{"formula": "Sb on Te's site in free-standing monolayer 2H-MoTe2", "xc": "rev-vdW-DF2", "preferred charge state when the Fermi level lies at the middle of the band gap [e]": -1}
{"formula": "bare (10-10) face of hexagonal wurtzite ZnO", "case": "reaction Zn* + BF3(g) → [1 B in Zn's place, with 1 F adsorbed]* + ZnF2(g) at a top Zn atom (originally bonded to 3 O), 1.34 nm² supercell", "xc": "HSE06-D3(BJ)//r²SCAN+rVV10", "remark": "not checked against measurements", "reaction energy of the conversion [eV]": 0.82}
{"formula": "L12 VIr3", "case": "structure optimized with r2SCAN", "xc": "r²SCAN + SOC + Boltzmann transport with a constant mean free path", "remark": "the same calculation in r2SCAN missed its lab check", "effective carrier density derived from the magnitude of the averaged Hall coefficient at 295 K [×10²² cm⁻³]": 27.1, "carrier Hall mobility normalised to a mean free path of 1 nm at 295 K [cm²/(V s)]": 0.207}
{"formula": "low-density amorphous InGaZnO4 (4.75 g/cm³)", "case": "O atom (bonded to 2 In and 1 Ga; 3.07 Å from the defect) at an O vacancy (charge +2; the missing O was bonded to 3 In and 1 Ga; nearest metals In at 2.4 Å, In at 2.6 Å, Ga at 2.7 Å, In at 3.0 Å and Zn at 3.6 Å)", "xc": "HSE06 on r²SCAN geometries", "remark": "such values missed their lab check; a learned potential made the glass; the structure isn't a minimum in HSE06; includes a lasting rearrangement of the glass", "¹⁷O quadrupole coupling constant (C_Q) [MHz]": 2.80}
{"formula": "hydroxylated monoclinic HfO2(-111), with 2.3 terminal OH and 2.3 bridging OH per nm²", "case": "reaction O-H* + Hf(NMe2)4 → O-Hf(NMe2)3* + HNMe2 (first ligand exchange), 1.31 nm² cell", "xc": "r²SCAN+rVV10", "zero-point vibrational energy (ZPVE) correction to the barrier height, measured from the adsorbed state [eV]": -0.09, "zero-point correction to E_TS, with the separated reactants as the zero of energy [eV]": -0.05, "ΔZPE_ads before reaction [eV]": 0.04, "ZPE(separated products) − ZPE(separated reactants) [eV]": 0.02}
{"formula": "Co single atom + V_Te(top) in free-standing 1H-MoTe2 monolayer", "case": "adatom binding site reached from the lower side", "xc": "r²SCAN+rVV10", "remark": "this method missed its lab check", "signed height from the midplane of the layer, positive above [angstrom]": -3.40}
{"formula": "*RuO3(OH) → *RuO3 + *OH on the Al-terminated (100) facet of RuAl", "xc": "RPBE//rev-vdW-DF2", "remark": "this method puts whole depositions too far uphill", "ΔE of reaction with adsorbates at infinite separation [eV]": 0.10}
{"formula": "niobium silicide NbSi2", "sg": "P6_222", "case": "slip by 1/3[11-20] on the (0001) plane, interlayer distance across the slip plane: 2.19 Å", "xc": "r2SCAN meta-GGA", "Burgers vector magnitude of the slip [angstrom]": 4.794}
{"formula": "dissociation of SiH2OC(CH3)(CHC(CH3)(O))* into acac* and SiH2* on Si-terminated IrSi(011) (b < a < c setting)", "case": "acac: acetylacetonate", "xc": "RPBE//rev-vdW-DF2", "remark": "not checked against measurements", "ΔE of reaction with adsorbates at infinite separation [eV]": 0.72}
{"formula": "gaseous In(NH2)2", "case": "name: diamidoindium", "xc": "ωB97M-V//ωB97X-D3(BJ)", "In 5s character of the added electron's orbital in the geometry-optimised anion [%]": 40, "N 2p character of the added electron's orbital in the geometry-optimised anion [%]": 25, "In 5p character of the added electron's orbital in the geometry-optimised anion [%]": 23, "contribution from outside the free atoms' occupied shells to the extra electron's orbital in the optimised anion [%]": 6, "root-mean-square orbital radius r_rms of the excess electron (relaxed anion) [angstrom]": 2.1}
{"formula": "hydroxylated monoclinic ZrO2(-111) with 4.5 bridging OH/nm²", "case": "reaction O-H* + SiH2(NEt2)2 → O-SiH2(NEt2)* + HNEt2 (first ligand exchange), 1.33 nm² supercell", "xc": "r²SCAN+rVV10", "d(Si-O) of the new bond, product [angstrom]": 1.63}
{"formula": "gas-phase ion-pair formation e⁻ + V(OiPr)2 → V(OiPr)⁺ + OiPr⁻ + e⁻", "xc": "B2GP-PLYP-D3(BJ)//ωB97X-D3(BJ)", "remark": "not checked against measurements", "thermochemical onset at 0 K [eV]": 9.46}
{"formula": "H abstraction from adsorbed cyclo[CCH2CH2CHCHCH2CH2CH] giving adsorbed cyclo[CCH2CH2CHCHCHCH2CH] and adsorbed H on Al-terminated θ-CuAl2(001)", "xc": "harmonic transition-state theory on RPBE//rev-vdW-DF2", "lg(k_fwd/s⁻¹) at 200 °C": 0.2, "lg(k_fwd/s⁻¹) at 300 °C": 2.4, "lg(k_fwd/s⁻¹) at 400 °C": 3.9, "300 °C reverse rate constant per site at unit coverages, log10(k/s⁻¹)": 4.8}
{"formula": "amorphous In2O3 (a-In2O3)", "case": "O atom (bonded to 4 In; 3.38 Å from the defect) at interstitial H (charge +1; as a hydroxyl; nearest metals In at 2.5 Å, In at 2.6 Å, In at 2.7 Å, In at 2.8 Å and In at 3.0 Å)", "xc": "LAK on r²SCAN geometries", "remark": "such values missed their lab check; a learned potential made the glass", "¹⁷O quadrupole coupling constant (C_Q) [MHz]": -3.16}
{"formula": "an isolated pair of neutral Na and Cs atoms", "case": "lowest electronic state found, head-on collision, by centre-of-mass energy", "xc": "scalar-relativistic PBE0", "remark": "not checked against measurements", "minimum interatomic separation R_min in a collision at 1000 eV [angstrom]": 0.525}
{"formula": "a-In–Ga–Zn–O with cation ratio In:Ga:Zn = 4:2:3", "case": "Zn atom (neighbours O at 1.92, 1.97 and 2.04 Å; H at 1.74 Å; nearest metal Zn at 3.02 Å; 1.74 Å from the defect) at an O vacancy holding one H (charge -1; as H on metal; the missing O was bonded to 2 In and 2 Zn; nearest metals Zn at 1.8 Å, Zn at 1.9 Å, In at 2.1 Å, In at 2.5 Å and Zn at 3.6 Å)", "xc": "LAK ΔSCF on r²SCAN geometries", "remark": "not checked against measurements; a learned potential made the glass; it may ionize in a larger cell; metals trap two of the electrons, and in HSE06 such forms are almost never as stable as charge +1; without the cell's charged background, about 0.2 eV higher per unit of positive charge", "Zn 2p binding energy relative to the average for zinc in the defect-free film [eV]": 0.18}
{"formula": "gas-phase protolysis Rh(CH2CHCHCH2)Cp + HCOOH → Rh(CH2CHCHCH2)(HCOO) + CpH", "xc": "ωB97X-D3(BJ)", "molar reaction entropy Δ_rS at T = 298 K and p = 1 bar [J/(mol K)]": 10.1, "zero-point energy correction to the reaction enthalpy [kJ/mol]": -4.1}
{"formula": "amorphous Si3N4 with 4.3 NH2 and 4.3 NH per nm² versus amorphous SiO2 with 4.1 OH per nm²", "case": "initial uptake of MoCl5 after the inhibitor acetylacetone (enol) (100 Pa; a full layer wherever it stays), precursor at 10 Pa", "xc": "transition-state theory on HSE06-D3(BJ)//r²SCAN+rVV10 (no better than guessing on published processes)", "remark": "r2SCAN+rVV10 missed its lab check on sticking probabilities; first steps on ideal surfaces, not a film's selectivity; one patch of a glass that a learned potential made; the limits are for a further step that takes 1 s or no time; the slab has a lower form; this approach missed its lab check on selectivity; uptake on Si3N4 may be too high; uptake on SiO2 may be too low", "lower bound on log10 of the Si3N4:SiO2 uptake-rate ratio at 550 °C": -35.0, "upper limit of the base-10 logarithm of the uptake rate on Si3N4 relative to SiO2 at 550 °C": -22.2}
{"formula": "aqueous-phase attack of the HF2⁻ ion that cleaves the Si–N bond of Si(OH)3-NHSiH3 (a cluster representing silicon nitride)", "case": "associative pathway, 3 additional explicit waters, etchant concentration 1 mol/L", "xc": "ωB97M-V/SMD//B3LYP-D4", "remark": "this method missed its lab check", "electronic energy of the post-reaction complex with respect to the separated reactants [kJ/mol]": -97.2}
{"formula": "gas-phase dissociation SiMe(OSiH3) → SiMe + SiH3O", "xc": "CCSD(T)//ωB97X-D3(BJ)", "remark": "not checked against measurements", "energy required to break the bond at T = 0 K [eV]": 5.45}
{"formula": "gas-phase dissociation Ni(CO)2(NMe3) → Ni(CO)2 + NMe3", "xc": "ωB97M-V//ωB97X-D3(BJ)", "remark": "not checked against measurements", "energy required to break the bond at T = 0 K [eV]": 0.98}
{"formula": "a-Al2O3 with a surface OH coverage of 7.2 per nm²", "case": "reaction O-H* + RuCpEt(CO)2 → O-Ru(C5H5)(CO)2* + C2H6 (RuCpEt(CO)2 = dicarbonyl(cyclopentadienyl)(ethyl)ruthenium), 1.11 nm² periodic slab, gas held at 10 Pa", "xc": "transition-state theory on ωB97M-V//r²SCAN+rVV10", "remark": "r2SCAN+rVV10 missed its lab check on sticking probabilities; includes a surface proton's move; one patch of a glass that a learned potential made; the saddle may be that of another motion; the slab has a lower form; with estimated vibrations", "log10 of the rate constant from the adsorbed state in s⁻¹ at 250 °C": -3.0}
{"formula": "Si-I", "case": "substitutional Te impurity (Te(Si))", "xc": "HSE06 hybrid DFT", "remark": "a less sure level", "zero-phonon line energy E_ZPL for capture of a hole by the defect with charge +1 [eV]": 0.67, "lattice relaxation energy for hole capture by the +1 charge state [eV]": 0.09, "emission peak energy for radiative hole capture in charge state +1 [eV]": 0.59, "photoluminescence linewidth at 300 K for recombination of a valence-band hole with the defect in charge state +1 [eV]": 0.16}
{"formula": "α-cristobalite SiO2(101) with 4.9 single silanols per nm²", "case": "reaction O-AlMe(OiPr)* + NH2 → O-Al(OiPr)(CH2)* + NH3 (hydrogen abstraction by a radical; following O-H* + AlMe2(OiPr) → O-AlMe(OiPr)* + CH4; the grafted Al is bonded to one O and one OH of the surface), 1.63 nm² cell", "xc": "r²SCAN+rVV10", "remark": "not checked against measurements", "overall reaction energy ΔE (isolated reactants → isolated products) [eV]": -0.35, "relative energy of the adsorbed product state before desorption (separated reactants = 0) [eV]": -1.06, "energy change on desorption of the product molecule (adsorbed → gas) [eV]": 0.71}